Crystal, Case, Functional, Remark, Work function [eV]
WSTe, "atomically thin sheet, bilayer, one layer rotated by 180°, S directly above W", DFT-r2SCAN, doubtful, 3.07
nickel(II) telluride, "atomically thin sheet, bilayer, 0° twist, Te over deeper-lying Te", rVV10, doubtful, 4.73
InSb2Se, sheet, HSE03, doubtful, 5.47
Ni3GeTe2, "atomically thin sheet, two monolayers in the same orientation, tellurium above tellurium", DFT (LDA), -, 4.49
HfBiTe, "atomically thin sheet, bilayer, parallel stacking, Te over Hf", SG4, doubtful, 4.54
SnZnS2, "atomically thin sheet, double layer, interlayer rotation 180°, S–S eclipsed across the interface", DFT-HSE06, doubtful, 3.15
PbZnSe2, "sheet, two layers, turned 180°, Se over Se", rev-vdW-DF2, doubtful, 2.93
Co2AsTe2, sheet, HSE06+D3(BJ), doubtful, 5.02
Ta2CSeTe, "atomically thin sheet, bilayer, parallel stacking, Te over Ta", HSE06+D3(BJ), doubtful, 5.03
MnSeTe, "atomically thin sheet, double layer, interlayer rotation 180°, Se–Se eclipsed across the interface", DFT-HSE06, doubtful, 4.84
SnAsSe3, atomically thin sheet, HSE06+D3(BJ), -, 5.19
Ni3GaTe2, "atomically thin sheet, bilayer, one layer rotated by 180°, Te directly above Ga", rVV10, -, 4.44
PbSnSe2, "atomically thin sheet, bilayer, one layer rotated by 180°, Pb directly above Se", DFT-r2SCAN, doubtful, 5.39
zinc metastannate, "atomically thin sheet, bilayer, parallel stacking, O over Zn", r2SCAN+D3(BJ), doubtful, 5.33
SnHgSe2, "atomically thin sheet, bilayer, 0° twist, Se at the hollow site", DFT (LDA), doubtful, 4.42
Mn2SSe2, "atomically thin sheet, double layer, interlayer rotation 180°, Se–Se eclipsed across the interface", HSE12s, -, 6.08